Computed values

Compound & System & Theory & Remark & ¹⁷O C_Q [MHz] \\
\hline
melt-quenched amorphous InGaZnO₄ (quench rate 3 K/ps) & O atom (bonded to 3 In and 1 Ga at 2.05 to 2.45 Å), quenched structure 8, no defects & LAK on r2SCAN geometries & such values missed their lab check; a learned potential made the glass & 1.70 \\